Q: What does DFT (PBEsol) give for the (110) face of FeSi-type PtAl (10.4 Å film)?
A: The N(E) within ~0.2 eV of EF is 0.366 states/eV per atom.

Q: What does DFT (PBEsol) give for the (010) face of manganese cobalt phosphide (MnCoP) (Pnma) (6.8 Å film)?
A: The N(E) within ~0.2 eV of EF is 0.666 states/eV per atom, the spin polarization near EF is -15.02 % and the largest single-site spin moment (m_max) is 3.003 Bohr magnetons.

Q: What does DFT (LDA) give for a nanosheet of GeIn2Te4 (R3m) (1 layer)?
A: The N(E) within ~0.2 eV of EF is 0.258 states/eV per atom.

Task: estimate the rev-vdW-DF2 result for In3Ga2Te3Se2 (C2/m).
Answer: N(E) within ~0.2 eV of EF 0.433 states/eV per atom

Q: What does r2SCAN+rVV10 give for a (110)-cut slab of Sc-Ag compound ScAg (about 10 Å thick)?
A: The N(E) within ~0.2 eV of EF is 0.954 states/eV per atom.

Q: What does WC give for the (100) face of lanthanum scandium silicide (LaScSi) (I4/mmm) (6.5 Å film)?
A: The N(E) within ~0.2 eV of EF is 1.489 states/eV per atom.

Q: What does DFT (PBEsol) give for the (110) face of B2 HfRu (Pm-3m) (11.3 Å film)?
A: The N(E) within ~0.2 eV of EF is 0.590 states/eV per atom.

Q: What does DFT (LDA) give for the (111) face of AuCu3-type MgPd3 (9.0 Å film)?
A: The N(E) within ~0.2 eV of EF is 0.927 states/eV per atom.

Q: What does DFT (PBEsol) give for europium sulphide (Fm-3m)?
A: The N(E) within ~0.2 eV of EF is 1.689 states/eV per atom, the mean Fermi velocity ⟨vF⟩ is 0.858 10⁵ m/s, the spin polarization near EF is 92.14 % and the largest single-site spin moment (m_max) is 6.530 Bohr magnetons.

Task: estimate the DFT (LDA) result for a sheet of ZrSnSe2Te2 (P2/m) (2 layers) (remark: doubtful).
Answer: N(E) within ~0.2 eV of EF 0.341 states/eV per atom

Q: What does DFT (LDA) give for the (100) surface of CuH2 (P42/mnm) (10.4 Å film)?
A: The N(E) within ~0.2 eV of EF is 0.134 states/eV per atom.

Q: What does DFT (PBEsol) give for titanium tantalum carbide (TiTaC2) (R-3m)?
A: The N(E) within ~0.2 eV of EF is 0.294 states/eV per atom and the mean Fermi velocity ⟨vF⟩ is 6.818 10⁵ m/s.

Q: What does DFT (PBE) give for the (100) face of titanium vanadium oxide (TiVO4) (Cmmm) (13.0 Å film)?
A: The N(E) within ~0.2 eV of EF is 0.270 states/eV per atom, the spin polarization near EF is 99.43 % and the largest single-site spin moment (m_max) is 0.960 Bohr magnetons.

Task: estimate the DFT (r2SCAN) result for a (110)-cut slab of gallium aluminum nitride (GaAlN2) (about 8 Å thick ({100} on the underlying cubic axes), with Y for the outermost Al) (remark: doubtful).
Answer: N(E) within ~0.2 eV of EF 0.087 states/eV per atom

Task: estimate the DFT (r2SCAN) result for the (11-20) surface of VTaC2 (R-3m) (9.2 Å film).
Answer: N(E) within ~0.2 eV of EF 0.412 states/eV per atom

Task: estimate the DFT (PBE) result for Ta3CN2 (Amm2).
Answer: N(E) within ~0.2 eV of EF 0.221 states/eV per atom

Q: What does PBE+D3(BJ) give for TaMoSe4 (Cm)?
A: The N(E) within ~0.2 eV of EF is 0.529 states/eV per atom.

Q: What does DFT (PBEsol) give for the (100) surface of CoNiAl2 (P21) (9.1 Å film)?
A: The N(E) within ~0.2 eV of EF is 0.604 states/eV per atom.

Task: estimate the PBE+D3(BJ) result for copper tin oxide (CuSnO2) (P4mm).
Answer: N(E) within ~0.2 eV of EF 0.445 states/eV per atom and mean Fermi velocity ⟨vF⟩ 3.187 10⁵ m/s

Task: estimate the DFT (PBE) result for the (110) face of V2CB (P4/mmm) (4.2 Å film).
Answer: N(E) within ~0.2 eV of EF 0.608 states/eV per atom

Task: estimate the vdW-DF-C09 result for a nanosheet of tantalum tin selenide (TaSnSe4) (P2/m) (1 layer).
Answer: N(E) within ~0.2 eV of EF 0.443 states/eV per atom

Task: estimate the revPBE result for the (11-20) surface of HfWN2 (P-6m2) (5.8 Å film).
Answer: N(E) within ~0.2 eV of EF 0.645 states/eV per atom

Q: What does r2SCAN+SOC give for a nanosheet of TiSnSSe3 (Pm) (1 layer)?
A: The N(E) within ~0.2 eV of EF is 0.194 states/eV per atom.

Q: What does DFT (LDA) give for the (110) face of W-Co-Cu-Al compound WCoCuAl (P4mm) (5.9 Å film)?
A: The N(E) within ~0.2 eV of EF is 1.070 states/eV per atom, the spin polarization near EF is -10.45 % and the largest single-site spin moment (m_max) is 0.492 Bohr magnetons.